DFT results

When Ge2Ga2S5 [P-3m1] is calculated with DFT-LDA, the lowest zone-center optical phonon frequency (negative if imaginary) is -80.27 cm^-1.

We ran SevenNet-l3i5 (machine-learned potential) on Pb3SnTi2O9 [P4/mmm] and found that its lowest zone-center optical phonon frequency (negative if imaginary) is -204.2 cm^-1.

We ran DFT (PBEsol) on InAlC [F-43m] and found that its D_calc is 5.282 g/cm^3, its mean nearest-neighbour (NN) spacing is 2.504 Å, its cell parameter a is 5.783 Å and its mean bond length between the In site and its 4 nearest neighbours is 2.504 Å.

When Ta2WN3 [P-6] (uniaxial [0001] strain of -0.75%) is calculated with DFT (PBE), the V/N is 11.3 Å3/atom.

We ran DFT (PBEsol) on Ga4Al2N3P3 [Cm] and found that its cell parameter a is 12.97 Å, its lattice parameter b is 3.507 Å, its unit-cell edge length c is 8.322 Å, its D_calc is 4.262 g/cm^3, its mean nearest-neighbour (NN) spacing is 2.063 Å and its angle β between the conventional lattice vectors a and c is 105.7 degrees.

When In4Ga4P5As3 [P1] is calculated with DFT-LDA (remark: doubtful: it includes the strain energy of another functional's geometry), the energy measured from that of the Cm ordering with an unlike-pair fraction of 50% is -1.992 meV per atom.

We ran PET-OMat-S+D3(BJ) (machine-learned potential) on TiSiO4 [Cmmm] and found that its lowest zone-center optical phonon frequency (negative if imaginary) is 112.3 cm^-1.

We ran DFT (PBEsol) on MgCd2Zn3O6 [Cm] (uniaxial [001] strain of -1.5%) and found that its cell parameter a is 12.45 Å, its lattice parameter b is 3.350 Å, its unit-cell edge length c is 7.864 Å, its D_calc is 5.680 g/cm^3, its mean nearest-neighbour (NN) spacing is 2.003 Å and its shortest center-to-vertex distance in the Cd coordination polyhedron is 2.153 Å.

We ran DFT-LDA on MgO2 [Pa-3] (-0.5% biaxial strain in the (110) plane) and found that its εs is 6.1.

When ScAlN2 [P4/mmm] is calculated with r2SCAN meta-GGA, the V/N is 10.0 Å3/atom.

When CdI2-type HfSe2 (uniaxial [11-20] strain of +0.8%) is calculated with DFT-LDA, the total energy per atom referenced to zero strain is 0.487 meV per atom and the uniaxial stress (tension positive) is 0.935 GPa.

When LaTiNO2 [Pmma] is calculated with r2SCAN meta-GGA, the cell parameter a is 5.622 Å, the lattice parameter b is 3.854 Å, the unit-cell edge length c is 5.683 Å, the D_calc is 6.279 g/cm^3, the mean nearest-neighbour (NN) spacing is 2.082 Å and the shortest center-to-vertex distance in the O coordination polyhedron is 1.950 Å.